DFT results

* 2.5% compressively strained H/Ge1Si1/F slab with a 2D hole density of 6×10¹² cm⁻²: r2SCAN band gap change due to the Stark effect 37 meV